When brucite MgH2O2 (space group P-3m1) is calculated with GW (G0W0@PBE), the calculated energy band gap is 7.47 eV.
When rhombohedral ordered Ga0.5Sc0.5N (space group R-3m) is calculated with GGA-PBEsol (remark: without LO-TO splitting), the highest-frequency Γ mode without LO–TO splitting is 660 cm⁻¹.